Simulation summary

When K2VS2O7 in No. 18 is calculated with PBE+U, the largest spin moment on one atom is 2.710 μB.
We ran PBE+U on the K-Eu-Sn-Bi compound K4Eu2SnBi4 in No. 8 and found that its largest spin moment on one atom is 6.770 μB.
When the indium gallium copper oxide InGaCuO4 in No. 160 is calculated with HSEsol, the largest spin moment on one atom is 0.775 μB.
When K2CrF4 in Fmmm is calculated with PBEsol (remark: not the ground state), the largest spin moment on one atom is 3.563 μB.
We ran PBEsol on the hafnium titanium niobium oxide Hf2TiNbO8 in No. 1 and found that its largest spin moment on one atom is 0.497 μB.
We ran r2SCAN on the cesium magnesium nickel fluoride Cs3Mg2NiF9 in No. 194 and found that its largest spin moment on one atom is 1.790 μB.
When the strontium manganese vanadium fluoride Sr2Mn2VF12 in No. 2 is calculated with r2SCAN, the largest spin moment on one atom is 4.570 μB.
When the magnesium manganese selenide MgMn2Se4 in No. 227 (spins ferromagnetic) is calculated with WC, the largest spin moment on one atom is 2.155 μB.
We ran revPBE on a sheet of GeCrTe3 (+3.6% biaxial strain in its plane) and found that its largest spin moment on one atom is 3.151 μB.
When chromia in No. 167 (at 10 GPa) is calculated with mBJ, the largest spin moment on one atom is 2.701 μB. In experiments on Cr2O3 (R-3c) at ambient pressure, the ordered moment is 2.76 μB (for Cr, extrapolated to 0 K).
We ran PBEsol+U on HfVO4 in P21/c and found that its largest spin moment on one atom is 1.011 μB.
We ran r2SCAN on Na2FeS2O6 in C2/m and found that its largest spin moment on one atom is 3.650 μB.
When the silver chromium hafnium sulfide AgCrHfS4 in No. 10 (+1.6% uniaxial strain along [100], other dimensions held) is calculated with HSE03, the largest spin moment on one atom is 3.060 μB.
We ran LDA (VWN) on the calcium manganese selenide CaMnSe2 in No. 141 and found that its largest spin moment on one atom is 4.234 μB.
We ran PBE on the Mo-Co-Al compound MoCo2Al in No. 123 (remark: doubtful) and found that its largest spin moment on one atom is 0.907 μB.
When Cr2S3 in R-3 is calculated with r2SCAN, the largest spin moment on one atom is 2.458 μB. Measurements on Cr2S3 (R-3) find an ordered moment of 1.36 μB (β, for Cr, 4.2 K, Cr II site).
When Ba2Fe2OS2F2 in I4/mmm is calculated with PBE, the largest spin moment on one atom is 3.500 μB.
We ran PBE on the lithium manganese iron oxide Li2MnFeO4 in No. 3 and found that its largest spin moment on one atom is 3.523 μB.
When Ca2Fe2SiO7 in No. 4 is calculated with PBE+U, the largest spin moment on one atom is 4.210 μB.
We ran HSE06 on the hafnium titanium vanadium oxide HfTi2VO8 in No. 47 and found that its largest spin moment on one atom is 0.863 μB.
We ran PBE+U on CaAgNiF6 in P-31c and found that its largest spin moment on one atom is 1.840 μB.
We ran PBE+U on SrLaNiO4 in Cmcm and found that its largest spin moment on one atom is 1.410 μB.
When the lithium manganese fluoride LiMn5F12 in No. 65 is calculated with r2SCAN, the largest spin moment on one atom is 4.590 μB.
We ran r2SCAN on the rubidium zinc vanadium fluoride RbZnVF6 in No. 74 and found that its largest spin moment on one atom is 1.860 μB.